{"formula": "(101) surface of α-cristobalite SiO2 with 4.9 Q³ silanols per nm²", "case": "reaction Si-O-H* + Ti(OMe)4 → Si-O-Ti(OMe)3* + MeOH (next cycle's ligand exchange; following O-H* + SiCl4 → O-SiCl3* + HCl and then O-SiCl3* + H2O → O-SiCl2(OH)* + HCl and then O-SiCl2(OH)* + H2O → O-SiCl(OH)2* + HCl and then O-SiCl(OH)2* + H2O → O-Si(OH)3* + HCl; the grafted Si is bonded to one O of the surface), lateral cell size 1.63 nm²", "xc": "transition-state theory on HSE06-D3(BJ)//r2SCAN+rVV10", "remark": "r2SCAN+rVV10 missed its lab check on barriers; the products lie above the transition state", "log10 of the rate constant (s⁻¹) for reaction from the adsorbed state at 100 °C": 8.8, "log10 of the rate constant (s⁻¹) for reaction from the adsorbed state at 200 °C": 9.7, "log10 of the rate constant (s⁻¹) for reaction from the adsorbed state at 300 °C": 10.3, "log10 of the rate constant (s⁻¹) for reaction from the adsorbed state at 400 °C": 10.7}
{"formula": "anatase TiO2(101) fluorinated to 5.2 terminal and 5.2 bridging F per nm²", "case": "C atom (bonded to H and 2 C; one of 3 alike) of intact adsorbed pyridine, adsorbed at an areal density of 0.86/nm²", "xc": "r2SCAN ΔSCF on r2SCAN+rVV10 geometries", "remark": "its lab check passed, but had no case like this", "C 1s core-level binding energy (CLBE, from the surface's pre-adsorption vacuum level, aligned to one measured peak) [eV]": 291.52}
{"formula": "O interstitial near the amorphous HfO2/amorphous InGa3Zn2O8 interface", "case": "in a-InGa3Zn2O8, 1.1 Å from interface 1, nearest neighbours 1 Hf + 1 O (q = +2) and 1 Ga + 1 Hf + 1 In (q = -2)", "xc": "HISS", "remark": "one site in one model; the same calculation in HSE06 missed its lab check", "effective correlation energy U_eff at charge state +1 [eV]": -0.22}
{"formula": "beta-Ga2O3", "sg": "C2/m", "case": "As on Ga's site, on the Ga site with 6 O neighbours at a mean 2.00 Å, net spin 1 μB at charge +1 and 0 μB at charge 0, in a metastable form at charge +1", "xc": "r2SCAN + one-dimensional multiphonon theory with HSE06 coupling", "remark": "one charge is never the lowest (negative U); the host also self-traps holes; depends on where the coupling is taken; such values missed their lab check badly, and real capture can be far faster", "direct NMP hole capture cross section, 300 K, charge state 0 [cm²]": 7.5e-19}
{"formula": "pristine GaAs (110) facet", "case": "C atom (bonded to H and 2 C) of intact adsorbed hexafluoroacetylacetone (enol), adsorbed at an areal density of 0.74/nm²", "xc": "r2SCAN ΔSCF on r2SCAN+rVV10 geometries", "remark": "not checked against measurements", "C 1s core-level shift relative to C bonded to H and 2 C in gas-phase Hhfac [eV]": -2.79, "initial-state part of the C 1s shift (relative to C bonded to H and 2 C in gaseous Hhfac) [eV]": -0.96, "final-state (screening) part of the C 1s shift (relative to C bonded to H and 2 C in gaseous Hhfac) [eV]": -1.83}
{"formula": "N-adatom 2×2 surface of InN(0001), covered with H", "case": "reaction AlCl3(g) + H* → AlCl2* + HCl(g) (exchange with a surface group; the molecule's Cl atom bonds to the surface group's H atom, and the rest of the molecule stays on the surface) at a surface N adatom, lateral cell area of 1.30 nm²", "xc": "RPBE//r2SCAN+rVV10", "remark": "not checked against measurements; a lower path may exist; the saddle may be that of another motion", "activation barrier relative to the adsorbed state [eV]": 2.73, "E_TS relative to separated reactants [eV]": 0.72, "energy barrier of the reverse surface reaction, from adsorbed products [eV]": 0.15, "overall energy barrier including desorption (largest rise from any state to a later one) [eV]": 2.73}
{"formula": "Ga-Zn-O in the amorphous phase (Ga:Zn at. ratio 1:1)", "case": "O atom (neighbours Ga at 1.88 Å (which has 4 O), Ga at 1.89 Å (4 O), Zn at 1.92 Å (4 O)), pristine, quenched model 6", "xc": "HSE06 ΔSCF on r2SCAN geometries", "remark": "not checked against measurements; a learned potential made the glass", "O 1s core-level shift (CLS) from the mean O binding energy in the pristine film [eV]": 0.21}
{"formula": "reaction of TiH2I2 with H2 to form TiH3I and HI in the gas phase", "xc": "collision-limit rate theory on CCSD(T)//ωB97X-D3(BJ)", "remark": "the same calculation in ωB97M-V missed its lab check on rates; no saddle was found, and the real rate may be far lower", "upper bound on log10(k_∞/cm³ molecule⁻¹ s⁻¹) at 100 °C": -36.0, "upper bound on log10(k_∞/cm³ molecule⁻¹ s⁻¹) at 200 °C": -30.1, "upper bound on log10(k_∞/cm³ molecule⁻¹ s⁻¹) at 300 °C": -26.3, "upper bound on log10(k_∞/cm³ molecule⁻¹ s⁻¹) at 400 °C": -23.6}
{"formula": "polar orthorhombic HfO2", "sg": "#29", "case": "Ta_Hf–Al_Hf center, charge -1, spin 1/2, about C1 symmetry, nucleus: O with 1 Ta at 2.11 Å and 3 Hf at 2.12 to 2.26 Å, 2.11 Å from the atom with the most spin", "xc": "PBEsol on HSE06 geometries", "remark": "the electron may be partly the host's own", "isotropic ¹⁷O hyperfine constant A_iso [MHz]": 1.76, "axial component of the ¹⁷O hyperfine tensor, (A∥ − A_iso)/2 [MHz]": -3.28, "net unpaired spin inside the atomic Voronoi polyhedron [electrons]": 0.042}
{"formula": "amorphous HfO2 on amorphous In2O3", "case": "In atom (bonded to 5 O at 2.13 to 2.23 Å; 4.7 Å from the defect's centre; 6.1 Å into the amorphous In2O3 from the other interface) at N on O's site with added H (charge +6; 4.6 Å into the amorphous In2O3 from the interface) in a stack", "xc": "HSE06 ΔSCF", "remark": "atoms' shifts narrowly missed their lab check; one small model of the interface; includes a wider rearrangement of the stack; an unsure alignment; atoms move off their sites", "indium 3d binding energy minus its average over the interior of the amorphous In2O3 lacking the defect [eV]": 0.88}
{"formula": "parallel bilayer of CdI2-type CaCl2 midway between AbC AbC and AbC BcA stacking", "case": "site order: bottom to top, uppercase = anion", "xc": "optB86b-vdW", "remark": "not checked against measurements", "relative energy with respect to AbC AbC stacking [meV per unit cell]": 10.84, "vdW gap d_vdW (atomic plane to atomic plane) [Å]": 3.077}
{"formula": "Rh(acac)(CO)2 adsorbed on the Rh(100) surface", "case": "acac: acetylacetonate", "xc": "r2SCAN+rVV10//rev-vdW-DF2", "remark": "the same calculation in rev-vdW-DF2 missed its lab check", "adsorption energy, with more negative values meaning stronger binding [eV]": -4.88, "formation energy taking Rh(s), CH4(g), H2O(g) and H2(g) as the reference states [eV]": 6.10}